{"compound": "Zn2SeTe", "space_group": "P3m1", "experimental value": "ZnSe0.5Te0.5 (alloy, F-43m): band gap = 2.12 eV", "method": "DFT-r2SCAN", "calculated energy gap [eV]": 1.05}